free-standing (010) slab of monoclinic (P21/c) Hf0.5Zr0.5O2 with 6 cation layers, alternating Hf and Zr planes, 1 O replaced by NH per 27 Å² cell on each surface by r²SCAN on r²SCAN+rVV10 geometries (remark: not checked against measurements) → surface energy (mean of both faces, relative to the crystal and free NH3 and H2O at 0 K) 2.17 J m-2, relative energy (references: monoclinic P21/c bulk, free NH3 and free H2O, 0 K) 598.2 meV per cation, energy per O-to-NH exchange on the clean film by reaction with NH3 and loss of H2O (products minus reactants) 1.161 eV
unsupported 4-cation-layer (101) slab cleaved from ferroelectric o-HfO2 (Pca21), P ∥ c, OH⁻(ads) on the P+ face and H⁺(ads) on the P− face, 1 of each per 36 Å² cell by LDA on r²SCAN+rVV10 geometries (remark: not checked against measurements) → surface energy (mean of both faces, relative to the crystal and free H2O at 0 K) 1.38 J m-2, E − E_ref (ref.: bulk monoclinic P21/c with isolated H2O at 0 K) 831.2 meV per cation, parent-crystal ΔE vs. bulk monoclinic (P21/c) 48.6 meV per cation, reaction energy relative to the bare film per pair of charges added to the surfaces, with uptake of H2O (negative if favorable) -2.913 eV
free-standing ZrO2 slab (parent phase: tetragonal P42/nmc, orientation: (101), cation layers: 2), top and bottom surfaces each with 4 H2O added per 45 Å², Miller indices of the 3.6 × 3.6 × 5.2 Å cell by r²SCAN+rVV10 (remark: this method missed its lab check) → surface energy (mean of both faces, relative to the crystal and free H2O at 0 K) -0.33 J m-2, binding energy per adsorbed H2O relative to the pristine film (negative for favorable binding) -1.222 eV